| formula | functional | spread of the adsorption energy of H over BEEF-vdW's ensemble [eV] | spread of the adsorption energy of CO over BEEF-vdW's ensemble [eV] | spread of the adsorption energy of H less that of CO over BEEF-vdW's ensemble [eV] |
|---|---|---|---|---|
| (114)-oriented ZrAl3-type Pd3Mn surface | the study of adsorption in BEEF-vdW (on RPBE's structures) | 0.10 | 0.21 | 0.16 |